Computed values

| Compound | Space group | System | Theory | Result |
|---|---|---|---|---|
| TaNi₆Zn | P6̄m2, #187 | - | PET-OMat-S (machine-learned potential) | formation enthalpy -0.2 eV atom⁻¹ |
| Ag₂Ga₂STe₃ | C2, #5 | 4.5 GPa | r²SCAN | lowest optical phonon frequency at Γ (imaginary shown as negative) 30.81 1/cm |